Computed values

[r2SCAN] PZT 50/50 in R3m, interstitial Cr (Cr_i): QTAIM charge of the Cr atom with the defect in the 0 charge state = 1.18 e
[r2SCAN+rVV10] Mg3CdTe4 in P-43m, Cr substituting for Mg (Cr_Mg), alloy with ordered site occupancies: QTAIM charge of the Cr atom with the defect in the +2 charge state = 1.04 e, QTAIM charge of the Cr atom with the defect in the +1 charge state = 1.05 e, QTAIM charge of the Cr atom with the defect in the 0 charge state = 0.97 e, QTAIM charge of the Cr atom with the defect in the -1 charge state = 0.70 e